Task: estimate the r2SCAN on HSE06 geometries result for a substitutional zinc atom (Zn_Si) in elemental silicon (Si) (charge -1, spin 1/2, about Cs symmetry, nucleus: Si with 3 Si at 2.33 to 2.36 Å and 1 Zn at 2.36 Å, 3.87 Å from the atom with the most spin, mean of 2 alike) (remark: the isotropic part lacks core polarization).
Answer: isotropic HFCC of ²⁹Si -14.4 MHz and axial component b of the ²⁹Si hyperfine tensor (A∥ = a + 2b) -4.69 MHz